formula & symmetry & system & functional & remark & result \\
\hline
CuIr3 & P4/mmm & - & PBEsol+DMFT & - & largest paramagnetic-state d-shell local moment at long times 0.011 Bohr magnetons; max. instantaneous d moment 0.402 Bohr magnetons \\
wurtzite BeO & P63mc & Ru substituting for Be, 25% Ru & PBEsol+DMFT & - & largest paramagnetic-state d-shell local moment at long times 0.202 Bohr magnetons; max. instantaneous d moment 1.597 Bohr magnetons \\
TiTa2HfO8 & Cm & - & PBEsol+DMFT & - & largest paramagnetic-state d-shell local moment at long times 0.344 Bohr magnetons; max. instantaneous d moment 1.256 Bohr magnetons \\
B20 CoSi & P213 & - & PBEsol+DMFT & - & largest paramagnetic-state d-shell local moment at long times 0.055 Bohr magnetons; max. instantaneous d moment 1.314 Bohr magnetons \\
Ti2CrTe4 & - & (110) thin film, about 7 Å thick (on the ordered crystal's own axes), with S for the outermost Te & PBEsol+DMFT & - & largest paramagnetic-state d-shell local moment at long times 4.108 Bohr magnetons; max. instantaneous d moment 4.223 Bohr magnetons \\
Ti2VSn2S10 & C2/m & sheet, 1 layer & PBEsol+DMFT & - & largest paramagnetic-state d-shell local moment at long times 1.071 Bohr magnetons; max. instantaneous d moment 1.888 Bohr magnetons; quasiparticle mass renormalisation 2.806 \\
orthorhombic perovskite FeNaF3 & - & - & PBEsol+DMFT & - & largest paramagnetic-state d-shell local moment at long times 3.918 Bohr magnetons; max. instantaneous d moment 3.929 Bohr magnetons \\
BaMnF4 & Cmc21 & Cr substituting for Mn, 1 in 4 & PBEsol+DMFT & not the ground state & largest paramagnetic-state d-shell local moment at long times 4.922 Bohr magnetons; max. instantaneous d moment 4.929 Bohr magnetons \\